Calculated properties

Task: estimate the HSE06@PBE result for InGaAlAs3 (indium gallium aluminum arsenide) in Imm2.
Answer: calculated minimum direct energy gap 0.930 eV

Q: What does GGA-PBE give for a (110)-oriented surface of rocksalt ZrN in Fm-3m (4.8-Å-thick slab)?
A: The D(E) averaged from about 0.2 eV below to about 0.2 eV above EF is 0.597 states/eV per atom.